DFT results

transition-state theory on HSE06-D3(BJ)//r2SCAN+rVV10 predicts that the reaction O-H* + Hf(OiPr)4 → O-Hf(OiPr)3* + iPrOH (Hf(OiPr)4 = tetraisopropoxohafnium) at a full inhibitor layer of (dimethylamino)trimethylsilane (bound by SiMe3(NMe2) + H* → SiC3H9* + C2H7N; 2.5 per nm²), less one molecule per cell, on non-crystalline HfO2 with 6.7 surface OH groups per square nanometer (1.19 nm² slab cell, gas phase at 10 Pa) (remark: not checked against measurements; one patch of a glass that a learned potential made; with estimated vibrations) has a log₁₀ of the net reaction rate per surface site (s⁻¹) at 150 °C, side reactions ignored of 4.1, a log₁₀ of the net reaction rate per surface site (s⁻¹) at 250 °C, side reactions ignored of 4.0 and a log₁₀ of the net reaction rate per surface site (s⁻¹) at 350 °C, side reactions ignored of 3.2.
transition-state theory on rev-vdW-DF2//r2SCAN+rVV10 predicts that the reaction [C2H5S]* + Ru(EtCp)2 → EtCp* + [C2H5S]Ru(EtCp) (Ru(EtCp)2 = bis(ethylcyclopentadienyl)ruthenium) at a full inhibitor layer of ethanethiol (bound by EtSH → C2H5S* + ½ H2; 6.1 per nm²) on clean Cu(111) (1.48 nm² slab cell, gas phase at 10 Pa) (remark: not checked against measurements; a higher saddle may lie on the way; a surface atom is drawn up, over an unknown barrier; an inhibitor lifts off the surface, over an unknown barrier; from a constrained structure, not a true saddle; with estimated vibrations) has a log₁₀ of the net reaction rate per surface site (s⁻¹) at 150 °C, side reactions ignored of -42.3, a log₁₀ of the net reaction rate per surface site (s⁻¹) at 250 °C, side reactions ignored of -33.9 and a log₁₀ of the net reaction rate per surface site (s⁻¹) at 350 °C, side reactions ignored of -28.4.
transition-state theory on r2SCAN+rVV10 gives the reaction [C3H4F3S]* + Ru(EtCp)2 → EtCp* + [C3H4F3S]Ru(EtCp) (Ru(EtCp)2 = bis(ethylcyclopentadienyl)ruthenium) at a full inhibitor layer of CF3C2H4SH (bound by CF3C2H4SH → C3H4SF3* + ½ H2; 5.7 per nm²), less one molecule per cell, on clean Ru(0001) (1.57 nm² slab cell, gas phase at 10 Pa) (remark: not checked against measurements; an inhibitor lifts off the surface, over an unknown barrier; from a constrained structure, not a true saddle; includes a rearrangement of the surface; the final products' energy is unknown; the reference layer relaxed to a lower form; the top may be a constrained point on the way into the layer; with estimated vibrations) a log₁₀ of the net reaction rate per surface site (s⁻¹) at 150 °C, side reactions ignored of -40.1, a log₁₀ of the net reaction rate per surface site (s⁻¹) at 250 °C, side reactions ignored of -32.8 and a log₁₀ of the net reaction rate per surface site (s⁻¹) at 350 °C, side reactions ignored of -27.7.
transition-state theory on r2SCAN+rVV10 gives the reaction HfCp(NMe2)3 → Hf(C5H5)(NMe2)2* + NMe2* (HfCp(NMe2)3 = (cyclopentadienyl)tris(dimethylamido)hafnium) at a full inhibitor layer of 1-octanethiol (bound by OctSH → C8H17S* + ½ H2; 6.1 per nm²), less one molecule per cell, on clean W(110) (1.48 nm² slab cell, gas phase at 10 Pa) (remark: not checked against measurements; from a constrained structure, not a true saddle; the final products' energy is unknown; the inhibitors move aside, over an unknown barrier; with estimated vibrations) a log₁₀ of the net reaction rate per surface site (s⁻¹) at 150 °C, side reactions ignored of -103.6, a log₁₀ of the net reaction rate per surface site (s⁻¹) at 250 °C, side reactions ignored of -85.2 and a log₁₀ of the net reaction rate per surface site (s⁻¹) at 350 °C, side reactions ignored of -72.6.
transition-state theory on r2SCAN+rVV10 gives the reaction [C4H9O3P]H* + MoCl5 → [C4H9O3P]MoCl4* + HCl at a full inhibitor layer of butylphosphonic acid (bound by BuPO3H2 → PC4H10O3* + ½ H2; 5.4 per nm²) on clean Co(0001) (1.47 nm² slab cell, gas phase at 10 Pa) (remark: not checked against measurements; from a constrained structure, not a true saddle; the adsorbed precursor is ionized, so this holds only at about one per cell; the final products' energy is unknown; with estimated vibrations) a log₁₀ of the net reaction rate per surface site (s⁻¹) at 250 °C, side reactions ignored of -33.0, a log₁₀ of the net reaction rate per surface site (s⁻¹) at 400 °C, side reactions ignored of -25.8 and a log₁₀ of the net reaction rate per surface site (s⁻¹) at 550 °C, side reactions ignored of -21.3.
transition-state theory on rev-vdW-DF2//r2SCAN+rVV10 gives the reaction RuEt(CO)2* + H2 → RuH(CO)2* + C2H6 on TiN(111), with a full layer of O in the places of the next N, and H on one O in three, carrying the product of O-H* + RuCpEt(CO)2 → O-RuEt(CO)2* + CpH (0.93 nm² slab cell, gas phase at 10 Pa) (remark: not checked against measurements; a higher saddle may lie on the way; the precursor's own reaction is doubtful) a log₁₀ of the net reaction rate per surface site (s⁻¹) at 150 °C, side reactions ignored of -11.8, a log₁₀ of the net reaction rate per surface site (s⁻¹) at 250 °C, side reactions ignored of -9.1, a log₁₀ of the net reaction rate per surface site (s⁻¹) at 350 °C, side reactions ignored of -7.2 and a log₁₀ of the net reaction rate per surface site (s⁻¹) at 450 °C, side reactions ignored of -5.8.
transition-state theory on rev-vdW-DF2//r2SCAN+rVV10 gives the reaction [C8H17S]* + MoO2Cl2 → Cl* + [C8H17S]MoO2Cl at a full inhibitor layer of 1-octanethiol (bound by OctSH → C8H17S* + ½ H2; 5.9 per nm²), less one molecule per cell, on bare Mo(110) (1.54 nm² cell, gas at 10 Pa) (remark: not checked against measurements; from a constrained structure, not a true saddle; the reference layer relaxed to a lower form; the top may be a constrained point on the way into the layer; with estimated vibrations) a log₁₀ of the net reaction rate per surface site (s⁻¹) at 250 °C, side reactions ignored of -11.7, a log₁₀ of the net reaction rate per surface site (s⁻¹) at 400 °C, side reactions ignored of -7.8 and a log₁₀ of the net reaction rate per surface site (s⁻¹) at 550 °C, side reactions ignored of -5.3.
transition-state theory on HSE06-D3(BJ)//r2SCAN+rVV10 gives the reaction O-H* + Mo(cht)(CO)3 → O-Mo(CO)3(cht·H)* (Mo(cht)(CO)3 = tricarbonyl(cycloheptatriene)molybdenum) on native oxide of tungsten, modeled as amorphous WO3 with 4.1 OH per nm² (1.46 nm² slab cell, gas phase at 10 Pa) (remark: r2SCAN+rVV10 missed its lab check on sticking probabilities; a lower path may exist; one patch of a glass that a learned potential made; the product can fall back, so it assumes a further step that takes 1 s) a log₁₀ of the net reaction rate per surface site (s⁻¹) at 150 °C, side reactions ignored of -1.0, a log₁₀ of the net reaction rate per surface site (s⁻¹) at 250 °C, side reactions ignored of -3.7, a log₁₀ of the net reaction rate per surface site (s⁻¹) at 350 °C, side reactions ignored of -5.6 and a log₁₀ of the net reaction rate per surface site (s⁻¹) at 450 °C, side reactions ignored of -6.9.
transition-state theory on HSE06-D3(BJ)//r2SCAN+rVV10 gives the reaction MoOCl3* + H2 → MoHCl3(OH)* on hydroxylated monoclinic ZrO2(-111) (4.5 bridging OH per nm²) bearing the product of O-H* + MoOCl4 → O-MoOCl3* + HCl (1.33 nm² slab cell, gas phase at 10 Pa) (remark: not checked against measurements; the product can fall back, so it assumes a further step that takes 1 s; with estimated vibrations) a log₁₀ of the net reaction rate per surface site (s⁻¹) at 150 °C, side reactions ignored of -18.4, a log₁₀ of the net reaction rate per surface site (s⁻¹) at 250 °C, side reactions ignored of -15.7, a log₁₀ of the net reaction rate per surface site (s⁻¹) at 350 °C, side reactions ignored of -15.1 and a log₁₀ of the net reaction rate per surface site (s⁻¹) at 450 °C, side reactions ignored of -14.6.
transition-state theory on r2SCAN+rVV10 gives the reaction MoF6 → MoF5* + F* at a full inhibitor layer of butylphosphonic acid (bound by BuPO3H2 + OH* → PC4H10O3* + H2O; 5.4 per nm²) on non-crystalline Al2O3 with 7.2 surface OH groups per square nanometer (1.11 nm² slab cell, gas phase at 10 Pa) (remark: not checked against measurements; from a constrained structure, not a true saddle; one patch of a glass that a learned potential made; the final products' energy is unknown; the reference layer relaxed to a lower form; the slab has a lower form; with estimated vibrations) a log₁₀ of the net reaction rate per surface site (s⁻¹) at 250 °C, side reactions ignored of -49.8, a log₁₀ of the net reaction rate per surface site (s⁻¹) at 400 °C, side reactions ignored of -39.0 and a log₁₀ of the net reaction rate per surface site (s⁻¹) at 550 °C, side reactions ignored of -32.1.
transition-state theory on optB88-vdW//r2SCAN+rVV10 predicts that the reaction [C6H6N]* + Hf(NMe2)4 → NMe2* + [C6H6N]Hf(NMe2)3* (Hf(NMe2)4 = tetrakis(dimethylamido)hafnium) at a full inhibitor layer of aniline (bound by aniline → C6H6N* + ½ H2; 3.9 per nm²), less one molecule per cell, on pristine cubic TaN(100), distorted (1.54 nm² slab cell, gas phase at 10 Pa) (remark: not checked against measurements; an upper limit; from a constrained structure, not a true saddle; its electronic state is in doubt; the final products' energy is unknown; the ideal slab's distortion is peculiar to this cell; the true top may be higher; with estimated vibrations) has a log₁₀ of the net reaction rate per surface site (s⁻¹) at 150 °C, side reactions ignored of -29.2, a log₁₀ of the net reaction rate per surface site (s⁻¹) at 250 °C, side reactions ignored of -25.3 and a log₁₀ of the net reaction rate per surface site (s⁻¹) at 350 °C, side reactions ignored of -22.6.
transition-state theory on r2SCAN+rVV10 predicts that the reaction Ru(chd)(CO)2* + H2 → Ru(chd)(CO)2(H2) (which leaves the surface) on amorphous MoO3 with 4.1 OH per nm² (a model of molybdenum's native oxide), carrying the product of Ru(chd)(CO)3 → Ru(chd)(CO)2* + CO (1.46 nm² slab cell, gas phase at 10 Pa) (remark: not checked against measurements; a spin crossing wasn't calculated; its electronic state is in doubt; no saddle was found; one patch of a glass that a learned potential made; the barrier from the intact adsorbed state is unknown; the precursor's own reaction is doubtful) has a log₁₀ of the net reaction rate per surface site (s⁻¹) at 150 °C, side reactions ignored of -5.7, a log₁₀ of the net reaction rate per surface site (s⁻¹) at 250 °C, side reactions ignored of -3.0, a log₁₀ of the net reaction rate per surface site (s⁻¹) at 350 °C, side reactions ignored of -1.3 and a log₁₀ of the net reaction rate per surface site (s⁻¹) at 450 °C, side reactions ignored of -0.1.
transition-state theory on optB88-vdW//r2SCAN+rVV10 gives the reaction Ru(C5H5)(CO)2* + H2 → RuH(CO)2* + CpH on amorphous Ta2O5 with 4.7 OH/nm² after CpRu(CO)2Et reacts as O-H* + RuCpEt(CO)2 → O-Ru(C5H5)(CO)2* + C2H6 (1.27 nm² slab cell, gas phase at 10 Pa) (remark: not checked against measurements; a higher saddle may lie on the way; one patch of a glass that a learned potential made; other bonds change too; the slab has a lower form) a log₁₀ of the net reaction rate per surface site (s⁻¹) at 150 °C, side reactions ignored of -13.9, a log₁₀ of the net reaction rate per surface site (s⁻¹) at 250 °C, side reactions ignored of -10.8, a log₁₀ of the net reaction rate per surface site (s⁻¹) at 350 °C, side reactions ignored of -8.7 and a log₁₀ of the net reaction rate per surface site (s⁻¹) at 450 °C, side reactions ignored of -7.2.
transition-state theory on HSE06-D3(BJ)//r2SCAN+rVV10 predicts that the reaction O-H* + MoO2Cl2 → O-MoO2Cl* + HCl at a full inhibitor layer of (dimethylamino)dimethyl(octyl)silane (bound by SiMe2(nOct)(NMe2) + H* → SiC10H23* + C2H7N; 2.8 per nm²), less one molecule per cell, on non-crystalline SiO2 with 4.1 surface OH groups per square nanometer (1.45 nm² slab cell, gas phase at 10 Pa) (remark: not checked against measurements; one patch of a glass that a learned potential made; the reference layer relaxed to a lower form; the slab has a lower form; with estimated vibrations) has a log₁₀ of the net reaction rate per surface site (s⁻¹) at 250 °C, side reactions ignored of -3.0, a log₁₀ of the net reaction rate per surface site (s⁻¹) at 400 °C, side reactions ignored of -2.6 and a log₁₀ of the net reaction rate per surface site (s⁻¹) at 550 °C, side reactions ignored of -2.3.
transition-state theory on rev-vdW-DF2//r2SCAN+rVV10 predicts that the reaction Cl* + MoOCl4 → MoOCl5* (bound by one of its O in the place of that Cl) on Si(100)-(2×1), with one Cl on each dimer atom (1.18 nm² cell, gas at 10 Pa) (remark: this method missed its lab check on sticking probabilities; the product can fall back, so it assumes a further step that takes 1 s; with estimated vibrations) has a log₁₀ of the net reaction rate per surface site (s⁻¹) at 150 °C, side reactions ignored of -13.4, a log₁₀ of the net reaction rate per surface site (s⁻¹) at 250 °C, side reactions ignored of -13.2, a log₁₀ of the net reaction rate per surface site (s⁻¹) at 350 °C, side reactions ignored of -13.1 and a log₁₀ of the net reaction rate per surface site (s⁻¹) at 450 °C, side reactions ignored of -13.0.
transition-state theory on HSE06-D3(BJ)//r2SCAN+rVV10 gives the reaction MoO2Cl2 → MoO2Cl* + Cl* at a full inhibitor layer of aniline (bound by aniline + OH* → C6H6N* + H2O; 3.3 per nm²) on hydroxylated hexagonal La2O3(0001), with 10.0 OH per nm² (1.20 nm² cell, gas at 10 Pa) (remark: not checked against measurements; from a constrained structure, not a true saddle; other bonds change too; the constraint may raise the top; the product can fall back, so it assumes a further step that takes 1 s; the slab has a lower form; the surface has many forms, and lower ones may exist; with estimated vibrations) a log₁₀ of the net reaction rate per surface site (s⁻¹) at 250 °C, side reactions ignored of -0.3, a log₁₀ of the net reaction rate per surface site (s⁻¹) at 400 °C, side reactions ignored of -3.3 and a log₁₀ of the net reaction rate per surface site (s⁻¹) at 550 °C, side reactions ignored of -5.3.